Calculated properties

According to GGA-PBEsol, A15 Nb₃Sb has a magnetization M of 0.00 Bohr magnetons per atom. At the r2SCAN+rVV10 level, AsRbS₂ in C2/c, #15 shows a volume per atom of 30.1 Å3/atom. According to r2SCAN's bands fitted to HSE06's (with spin-orbit coupling), SnGeTe2 in Cm (temperature: 900, bands: hse06, carriers: electrons, doping: 19) has a HSE06+SOC band gap of the bands used of 0.58 eV. According to r²SCAN, IrO₄Sn in Cmmm, #65 has a density ρ of 9.04 g/cc, an energy relative to competing phases of 94 meV atom⁻¹ and a cohesive energy of 4.94 eV/atom. According to r2SCAN+rVV10, BiCdSb₇Zn₃ in P2₁, #4 has a volume per atom of 32.2 Å3/atom. At the Meep, on r2SCAN level, Cu₂MgO₄ in I4₁/a, #88 (gap: own, wavelength: 365, period: 100, width: 30, height: 150) shows an ER of the wire-grid polarizer (WGP) at 365 nm of 20.2 dB and a wire-grid transmission for the passed polarisation at 365 nm of 64 %. At the r²SCAN level, CoTe₂ in Pnma, #62 shows an RMS Fermi velocity vF,rms of 2.82 10⁵ m/s, a Drude plasma frequency for E ∥ a of 2.85 eV, an unscreened plasma frequency along b of 2.19 eV and an intraband plasma frequency for c-axis polarisation of 1.54 eV. At the r2SCAN+rVV10 level, AlGa₂LiMg₆Te₉ in P2/c, #13 shows a formation energy of -0.85 eV/atom. According to r2SCAN+rVV10, Ag4Pd4Au2Po4Te7 in C2/m has a formation energy of -0.12 eV/atom. According to r²SCAN, CdGeN₂ in I4̄2d, #122 has a clamped-ion permittivity ε∞ computed with the r2SCAN functional of 6.32. According to r2SCAN, for the best-conducting or the mean polarisation, BaCd₄Na₂ in I4/mmm, #139 has an energy ħω_pl of the lowest plasma resonance (highest-conductivity or mean polarisation) of 6.93 eV. At the r²SCAN level, the (130) surface of Ca3La2C10 in Immm shows a surface energy of 0.70 J/m^2. At the Boltzmann equation in r2SCAN level, Ba₂HfLa₄Mg₃O₁₈Ta₂ in P2₁/c, #14 (temperature: 600) shows an average relative linewidth ⟨Γ/ω⟩ at 600 K from the r2SCAN phonon Boltzmann equation of 8.32 %. At the r²SCAN level, the (021) face of Ag₂AuIrS₄ in Pbam, #55 shows a surface energy of 0.79 J/m^2. At the r2SCAN+rVV10 level, As₄Li₂Na₃NbNiSr in P1, #1 shows a volume per atom of 20.7 Å3/atom. At the r²SCAN level, AsTeZr in C2/m, #12 shows a magnetization M of 0.00 Bohr magnetons per atom. At the r²SCAN level, O₉Sn₂Ta₂ in C2/c, #15 shows a magnetization M of 0.00 Bohr magnetons per atom. According to r²SCAN, Ca₂InLuTe₄ in Cmmm, #65 (temperature: 300) has a κL along c at 300 K (r2SCAN-BTE) of 2.73 W/m·K. At the r²SCAN level, the (001) surface of Mg2Au in P4/nmm shows a surface energy of 0.75 J/m^2. According to r²SCAN, Ba₆Gd₂Mo₃O₁₈ in R3̄, #148 (remark: the magnetic order is undecided) has a maximum local magnetic moment of 6.80 μ_B, a magnetic polarization J of 0.38 T and an energy change from FM to the most stable non-FM ordering of 0.0 meV per magnetic atom. At the r²SCAN level, AlTe₆Y₃ in I4₁/amd, #141 shows a density ρ of 5.00 g/cc and a cohesive energy of 4.31 eV/atom. At the r²SCAN level, K₄O₃Zn in Cc, #9 shows an electronic part of the relative permittivity (εel) of 2.90, a lowest zone-centre optical mode frequency of 29 cm⁻¹, an ω_max(Γ) with LO–TO splitting of 559 cm⁻¹ and an average frequency of the IR-active modes of 57 cm⁻¹. At the HSE06+D3 level, GaTeI in P3m1 shows a formation energy of -0.46 eV/atom. At the r2SCAN+U level, GeMgO₆W in P4₂nm, #102 shows a formation energy of -2.30 eV/atom.